DFT-PBE predicts that Gd4Lu3ScO12 (P-1) has an average bond length from Lu to its 6 closest atoms of 2.222 Å.
DFT-PBE predicts that YLuO₃ (R3c) (remark: doubtful) has an average bond length from Lu to its 6 closest atoms of 2.238 Å.
DFT-PBE gives Lu₂GaAlO₆ (R3) (remark: doubtful) an average bond length from Lu to its 6 closest atoms of 2.266 Å.